crystal  system  theory  remark  result
a-InGaO (In:Ga = 1:5)  Ga atom (bonded to 4 O; to 5 O without the defect; 2.16 Å from the defect) at an O vacancy (charge +2; the missing O was bonded to 3 Ga; nearest metals Ga at 1.9 Å, Ga at 2.2 Å, Ga at 2.8 Å, Ga at 3.0 Å and Ga at 3.3 Å)  r²SCAN  not checked against measurements; a learned potential made the glass; includes a lasting rearrangement of the glass; without the cell's charged background, about 0.2 eV higher per unit of positive charge; with the core hole its sign may differ  initial-state Ga 1s core-level binding energy shift relative to the Ga average in the defect-free film -0.43 eV; Ga 1s binding energy shift without final-state effects, relative to the same atom in the absence of the defect -0.14 eV
amorphous In-Ga oxide (In:Ga = 3:1)  Ga atom (bonded to 4 O; 2.90 Å from the defect) at interstitial H (charge -1; as H on metal; nearest metals Ga at 1.6 Å, Ga at 2.9 Å, In at 2.9 Å, In at 3.0 Å and Ga at 3.2 Å)  r²SCAN  not checked against measurements; a learned potential made the glass; usually not the lowest form at this charge; without the cell's charged background, about 0.2 eV higher per unit of positive charge; with the core hole its sign may differ  initial-state Ga 1s core-level binding energy shift relative to the Ga average in the defect-free film -0.10 eV; Ga 1s binding energy shift without final-state effects, relative to the same atom in the absence of the defect -0.07 eV
a-In–Ga–Zn–O with cation ratio In:Ga:Zn = 1:1:4  Ga atom (bonded to 5 O; 3.70 Å from the defect) at interstitial H (charge -1; as H on metal; nearest metals Zn at 1.8 Å, Ga at 1.8 Å, Zn at 2.2 Å, Zn at 2.5 Å and Zn at 2.7 Å)  r²SCAN  not checked against measurements; a learned potential made the glass; usually not the lowest form at this charge; without the cell's charged background, about 0.2 eV higher per unit of positive charge; with the core hole its sign may differ  initial-state Ga 1s core-level binding energy shift relative to the Ga average in the defect-free film 0.06 eV; Ga 1s binding energy shift without final-state effects, relative to the same atom in the absence of the defect -0.04 eV
a-In–Ga–Zn–O with cation ratio In:Ga:Zn = 4:1:1  Ga atom (bonded to 4 O; 3.45 Å from the defect) at an O vacancy holding one H (charge -1; as H on metal; the missing O was bonded to 2 In, 1 Ga and 1 Zn; nearest metals Zn at 2.0 Å, In at 2.2 Å, In at 2.3 Å, Ga at 2.5 Å and Ga at 3.3 Å)  r²SCAN  not checked against measurements; a learned potential made the glass; it may ionize in a larger cell; metals trap two of the electrons, and in HSE06 such forms are almost never as stable as charge +1; without the cell's charged background, about 0.2 eV higher per unit of positive charge; with the core hole its sign may differ  initial-state Ga 1s core-level binding energy shift relative to the Ga average in the defect-free film -0.25 eV; Ga 1s binding energy shift without final-state effects, relative to the same atom in the absence of the defect -0.06 eV
a-In–Ga–Zn–O with cation ratio In:Ga:Zn = 1:3:6  Ga atom (neighbours O at 1.83, 1.85, 1.90 and 1.91 Å; nearest metal Zn at 2.93 Å), no defects, quench #5  r²SCAN  not checked against measurements; a learned potential made the glass  initial-state Ga 1s core-level binding energy shift relative to the Ga average in the defect-free film 0.08 eV
a-In–Ga–Zn–O with cation ratio In:Ga:Zn = 2:3:1  Ga atom (bonded to 5 O; 3.78 Å from the defect) at interstitial H (charge -1; as H on metal; nearest metals Zn at 1.7 Å, Zn at 2.0 Å, In at 2.4 Å, In at 2.8 Å and Ga at 3.6 Å)  r²SCAN  not checked against measurements; a learned potential made the glass; usually not the lowest form at this charge; includes a lasting rearrangement of the glass; without the cell's charged background, about 0.2 eV higher per unit of positive charge; with the core hole its sign may differ  initial-state Ga 1s core-level binding energy shift relative to the Ga average in the defect-free film 0.10 eV; Ga 1s binding energy shift without final-state effects, relative to the same atom in the absence of the defect -0.12 eV
a-GaZnO (Ga:Zn = 1:1)  Ga atom (neighbours O at 1.81, 1.82, 1.84 and 1.89 Å; nearest metal Zn at 3.03 Å), no defects, quench #8  r²SCAN  not checked against measurements; a learned potential made the glass  initial-state Ga 1s core-level binding energy shift relative to the Ga average in the defect-free film 0.34 eV
a-InGaO (In:Ga = 1:2)  Ga atom (with a share of the trapped electrons; neighbours O at 1.83, 1.84 and 1.92 Å; nearest metal In at 2.54 Å; 3.7 Å from the defect) at interstitial H (charge -1; as a hydroxyl; nearest metals Ga at 2.4 Å, Ga at 2.4 Å, Ga at 2.5 Å, In at 2.6 Å and Ga at 3.1 Å)  r²SCAN  not checked against measurements; a learned potential made the glass; metals trap two of the electrons, and in HSE06 such forms are almost never as stable as charge +1; includes a lasting rearrangement of the glass; without the cell's charged background, about 0.2 eV higher per unit of positive charge; with the core hole its sign may differ  initial-state Ga 1s core-level binding energy shift relative to the Ga average in the defect-free film -0.09 eV; Ga 1s binding energy shift without final-state effects, relative to the same atom in the absence of the defect 0.03 eV
amorphous Ga-Zn oxide (Ga:Zn = 5:1)  Ga atom (bonded to 4 O; 2.90 Å from the defect) at an O vacancy holding two H (charge 0; as two H on metals; the missing O was bonded to 2 Ga and 1 Zn; nearest metals Ga at 1.7 Å, Ga at 1.9 Å, Zn at 2.0 Å, Ga at 3.0 Å and Ga at 3.2 Å)  r²SCAN  not checked against measurements; a learned potential made the glass; with the core hole its sign may differ  initial-state Ga 1s core-level binding energy shift relative to the Ga average in the defect-free film -0.21 eV; Ga 1s binding energy shift without final-state effects, relative to the same atom in the absence of the defect 0.09 eV
a-In–Ga–Zn–O with cation ratio In:Ga:Zn = 1:3:2  Ga atom (with a share of the trapped electrons; neighbours O at 1.85, 2.01 and 2.08 Å; nearest metal Zn at 2.57 Å; 1.59 Å from the defect) at an O vacancy with one H 2.1 Å away (charge -1; as H on metal; the missing O was bonded to 1 In, 1 Ga and 1 Zn; the metals nearest to the vacant site are Zn at 1.5 Å, Ga at 1.6 Å, In at 2.4 Å, Ga at 3.1 Å and Zn at 3.3 Å)  r²SCAN  not checked against measurements; a learned potential made the glass; the structure isn't a minimum in HSE06; metals trap two of the electrons, and in HSE06 such forms are almost never as stable as charge +1; without the cell's charged background, about 0.2 eV higher per unit of positive charge; with the core hole its sign may differ  initial-state Ga 1s core-level binding energy shift relative to the Ga average in the defect-free film 0.06 eV; Ga 1s binding energy shift without final-state effects, relative to the same atom in the absence of the defect -0.13 eV
amorphous Ga2O3  Ga atom (with a share of the trapped electrons; neighbours O at 1.87, 1.90 and 1.97 Å; nearest metal Ga at 2.49 Å; 1.63 Å from the defect) at an O vacancy (charge 0; the missing O was bonded to 2 Ga; nearest metals Ga at 1.4 Å, Ga at 1.6 Å, Ga at 2.7 Å, Ga at 3.6 Å and Ga at 3.6 Å)  r²SCAN  not checked against measurements; a learned potential made the glass; with the core hole its sign may differ  initial-state Ga 1s core-level binding energy shift relative to the Ga average in the defect-free film 0.06 eV; Ga 1s binding energy shift without final-state effects, relative to the same atom in the absence of the defect 0.27 eV
InGaZnO4 with an amorphous structure  Ga atom (bonded to 4 O; 3.89 Å from the defect) at an O vacancy with one H 4.1 Å away (charge -1; as H on metal; the missing O was bonded to 2 Ga and 1 Zn; the metals nearest to the vacant site are In at 2.0 Å, In at 2.1 Å, In at 2.4 Å, Ga at 2.8 Å and Ga at 3.5 Å)  r²SCAN  not checked against measurements; a learned potential made the glass; it may ionize in a larger cell; metals trap two of the electrons, and in HSE06 such forms are almost never as stable as charge +1; without the cell's charged background, about 0.2 eV higher per unit of positive charge; with the core hole its sign may differ  initial-state Ga 1s core-level binding energy shift relative to the Ga average in the defect-free film 0.19 eV; Ga 1s binding energy shift without final-state effects, relative to the same atom in the absence of the defect -0.29 eV
a-In–Ga–Zn–O with cation ratio In:Ga:Zn = 3:1:2  Ga atom (bonded to 4 O; 3.47 Å from the defect) at an O vacancy (charge 0; the missing O was bonded to 4 In; nearest metals In at 2.0 Å, In at 2.1 Å, In at 2.2 Å, In at 2.6 Å and Ga at 3.5 Å)  r²SCAN  not checked against measurements; a learned potential made the glass; includes a lasting rearrangement of the glass; with the core hole its sign may differ  initial-state Ga 1s core-level binding energy shift relative to the Ga average in the defect-free film 0.01 eV; Ga 1s binding energy shift without final-state effects, relative to the same atom in the absence of the defect -0.01 eV
a-GaZnO (Ga:Zn = 2:1)  Ga atom (bonded to 4 O; 3.51 Å from the defect) at an O vacancy (charge 0; the missing O was bonded to 2 Ga and 1 Zn; nearest metals Zn at 1.3 Å, Ga at 1.6 Å, Ga at 2.8 Å, Ga at 3.2 Å and Ga at 3.5 Å)  r²SCAN  not checked against measurements; a learned potential made the glass; includes a lasting rearrangement of the glass; with the core hole its sign may differ  initial-state Ga 1s core-level binding energy shift relative to the Ga average in the defect-free film 0.05 eV; Ga 1s binding energy shift without final-state effects, relative to the same atom in the absence of the defect 0.56 eV
a-In–Ga–Zn–O with cation ratio In:Ga:Zn = 2:1:2  Ga atom (neighbours O at 1.86, 1.94, 1.95 and 2.01 Å; H at 1.71 Å; nearest metal Zn at 2.87 Å; 1.71 Å from the defect) at an O vacancy holding one H (charge -1; as H on metal; the missing O was bonded to 2 In and 1 Ga; nearest metals Ga at 1.6 Å, In at 1.6 Å, In at 2.8 Å, Ga at 3.2 Å and Zn at 3.5 Å)  r²SCAN  not checked against measurements; a learned potential made the glass; it may ionize in a larger cell; metals trap two of the electrons, and in HSE06 such forms are almost never as stable as charge +1; without the cell's charged background, about 0.2 eV higher per unit of positive charge; with the core hole its sign may differ  initial-state Ga 1s core-level binding energy shift relative to the Ga average in the defect-free film -0.03 eV; Ga 1s binding energy shift without final-state effects, relative to the same atom in the absence of the defect -0.11 eV
a-In–Ga–Zn–O with cation ratio In:Ga:Zn = 1:4:1  Ga atom (bonded to 4 O; 4.00 Å from the defect) at an O vacancy holding one H (charge -1; as H on metal; the missing O was bonded to 3 Ga and 1 Zn; nearest metals Ga at 1.5 Å, Ga at 1.8 Å, Zn at 2.2 Å, Ga at 2.4 Å and Zn at 3.4 Å)  r²SCAN  not checked against measurements; a learned potential made the glass; it may ionize in a larger cell; metals trap two of the electrons, and in HSE06 such forms are almost never as stable as charge +1; without the cell's charged background, about 0.2 eV higher per unit of positive charge; with the core hole its sign may differ  initial-state Ga 1s core-level binding energy shift relative to the Ga average in the defect-free film 0.37 eV; Ga 1s binding energy shift without final-state effects, relative to the same atom in the absence of the defect 0.05 eV